According to r²SCAN+rVV10, Ni(111) grown on In2Si2O7(010) (remark: this method failed a lab check: work of separation) has a work of separation (WoS) of 1.97 J/m2. At the r²SCAN+rVV10 level, YB6(111) grown on Na3P(10-10) (remark: this method failed a lab check: work of separation) shows a work of separation (WoS) of 0.863 J/m2. At the r²SCAN+rVV10 level, Li(110) grown on Ti3O(0001), coincidence cell 2 shows a work of separation (WoS) of 2.10 J/m2, a minimum distance across the interface d_min of 1.94 Å and a Φ(Li) − Φ(Ti3O) of -1.28 eV. According to r²SCAN+rVV10, Pd(100) grown on BiGaO3(100), coincidence cell 3 (remark: this method failed a lab check: work of separation) has a work of separation (WoS) of 1.46 J/m2. According to r²SCAN+rVV10, Fm-3m Pt(100) on P4/nmm ThOTe(001) (remark: this method failed a lab check: work of separation) has a work of separation (WoS) of 1.73 J/m2. According to r²SCAN+rVV10, ScNiBi(110) grown on cubic GeTe(100) has a work of separation (WoS) of 1.30 J/m2, a minimum distance across the interface d_min of 2.26 Å and an interfacial dipole energy of -0.556 eV. According to r²SCAN+rVV10, MoSi2(101) grown on 6H SiC(10-10) (remark: this method failed a lab check: work of separation) has a work of separation (WoS) of 3.17 J/m2. At the r²SCAN+rVV10 level, Pt(110) grown on YCuS2(001), coincidence cell 2 (remark: this method failed a lab check: work of separation) shows a work of separation (WoS) of 1.58 J/m2. At the r²SCAN+rVV10 level, Im-3m Ta(111) on R-3m BaSiF6(11-20) (remark: this method failed a lab check: work of separation) shows a work of separation (WoS) of 0.579 J/m2. According to r²SCAN+rVV10, Al(110) grown on Ca3GeO(121) (remark: this method failed a lab check: work of separation) has a work of separation (WoS) of 1.10 J/m2. At the r²SCAN+rVV10 level, P42/mnm SnO2(110) on P21/c HfO2(11-1) shows a work of separation (WoS) of 2.61 J/m2, a minimum distance across the interface d_min of 2.01 Å and an interfacial dipole energy of 0.458 eV. At the r²SCAN+rVV10 level, TiO2(110) (P42/mnm) grown on BiF3(010) shows a work of separation (WoS) of 0.836 J/m2, a minimum distance across the interface d_min of 1.94 Å and an interfacial dipole energy of 0.469 eV. At the r²SCAN+rVV10 level, SiSe2(110) grown on La2Si2O7(001) shows a work of separation (WoS) of 0.237 J/m2, a minimum distance across the interface d_min of 2.63 Å and an interfacial dipole energy of -1.16 eV. According to r²SCAN+rVV10, CeO2(110) grown on Rb2Se(110) has a work of separation (WoS) of 0.958 J/m2, a minimum distance across the interface d_min of 2.82 Å and an interfacial dipole energy of 0.520 eV. According to r²SCAN+rVV10, NdZn(100) grown on NiGe(001) has a work of separation (WoS) of 2.83 J/m2, a minimum distance across the interface d_min of 2.74 Å and a Φ(NdZn) − Φ(NiGe) of -1.62 eV. According to r²SCAN+rVV10, R-3m LiCoO2(0001) on R-3c Al2O3(0001) has a work of separation (WoS) of 2.68 J/m2, a minimum distance across the interface d_min of 1.91 Å and an interfacial dipole energy of -3.76 eV. At the r²SCAN+rVV10 level, Dy2O3(110) grown on SrS(100) shows a work of separation (WoS) of 0.817 J/m2, a minimum distance across the interface d_min of 2.50 Å and an interfacial dipole energy of -0.315 eV. At the r²SCAN+rVV10 level, R-3m Sb2Te3(0001) on Fm-3m RaF2(111) shows a work of separation (WoS) of 0.306 J/m2, a minimum distance across the interface d_min of 3.54 Å and an interfacial dipole energy of 0.313 eV. At the r²SCAN+rVV10 level, hexagonal MoTe2(0001) grown on BaSnF6(11-20) shows a work of separation (WoS) of 0.240 J/m2, a minimum distance across the interface d_min of 3.20 Å and an interfacial dipole energy of -0.109 eV. According to r²SCAN+rVV10, Mo(110) grown on AlTaO4(010) (remark: this method failed a lab check: work of separation) has a work of separation (WoS) of 1.72 J/m2. At the r²SCAN+rVV10 level, ZnSe(110) grown on Pb2ZrTiO6(110) [perovskite (100)], coincidence cell 2 shows a work of separation (WoS) of 0.643 J/m2, a minimum distance across the interface d_min of 1.94 Å and an interfacial dipole energy of 1.13 eV. According to r²SCAN+rVV10, K2Se3(110) grown on PoO2(111) has a work of separation (WoS) of 0.525 J/m2, a minimum distance across the interface d_min of 2.68 Å and an interfacial dipole energy of -0.752 eV. At the r²SCAN+rVV10 level, P4/mcc NbTe4(100) on Fm-3m Au(110), fit 2 shows a work of separation (WoS) of 1.06 J/m2, a minimum distance across the interface d_min of 2.63 Å and a Φ(NbTe4) − Φ(Au) of -0.443 eV. According to r²SCAN+rVV10, TiSi2(111) (Fddd) grown on WC(10-11) has a work of separation (WoS) of 3.72 J/m2, a minimum distance across the interface d_min of 1.92 Å and a Φ(TiSi2) − Φ(WC) of 0.328 eV. According to r²SCAN+rVV10, Pb(100) grown on WSi2(001) has a work of separation (WoS) of 1.76 J/m2, a minimum distance across the interface d_min of 2.77 Å and a Φ(Pb) − Φ(WSi2) of -0.802 eV. According to r²SCAN+rVV10, KSnAs(10-10) grown on SrS(100) has a work of separation (WoS) of 0.555 J/m2, a minimum distance across the interface d_min of 2.63 Å and an interfacial dipole energy of 0.602 eV. According to r²SCAN+rVV10, cubic HfO2(111) grown on hexagonal GaN(0001)B, coincidence cell 3 has a work of separation (WoS) of 3.15 J/m2, a minimum distance across the interface d_min of 1.93 Å and an interfacial dipole energy of -0.798 eV. According to r²SCAN+rVV10, PtSn(10-11) grown on CoO(100) (remark: this method failed a lab check: work of separation) has a work of separation (WoS) of 1.42 J/m2. At the r²SCAN+rVV10 level, ε-GaSe(0001) grown on tetragonal PbTiO3(100) shows a work of separation (WoS) of 0.344 J/m2, a minimum distance across the interface d_min of 3.11 Å and an interfacial dipole energy of -0.238 eV. According to r²SCAN+rVV10, NiTe2(0001) grown on Bi2OS2(001) (remark: this method failed a lab check: work of separation) has a work of separation (WoS) of 0.354 J/m2. According to r²SCAN+rVV10, RbCl(110) grown on Ge(110), coincidence cell 2 has a work of separation (WoS) of 0.294 J/m2, a minimum distance across the interface d_min of 2.42 Å and an interfacial dipole energy of -2.26 eV. According to r²SCAN+rVV10, YMg(100) grown on Ti5Te4(110) has a work of separation (WoS) of 1.63 J/m2, a minimum distance across the interface d_min of 2.93 Å and a Φ(YMg) − Φ(Ti5Te4) of -0.770 eV.